Simulation summary

Crystal; Space group; Functional; Plasma frequency [eV]; Rms Fermi velocity [×10⁵ m/s]; Resistivity times mean free path [×10⁻¹⁶ Ω m²]; Lowest plasma frequency [eV]; Highest plasma frequency [eV]; Resistivity times mean free path along best axis [×10⁻¹⁶ Ω m²]
Cr1 Ni1 V4; P4/mmm; r2SCAN; 3.41; 2.48; 12.1; 3.11; 3.55; 11.5